Computed values

With DFT (r2SCAN), we obtain for La3YNi4O10 in Pm a shear modulus (Hill average) of 61.02 GPa, a Young's modulus (Hill average) of 160.6 GPa, an energy of mixing from La2Ni2O5 and Y2Ni2O5 in the P42/m structure of 7.572 meV/atom, a Poisson's ratio (Hill average) of 0.316, a longitudinal speed of sound in a polycrystal of 5.890 km/s and a transverse speed of sound in a polycrystal of 3.056 km/s.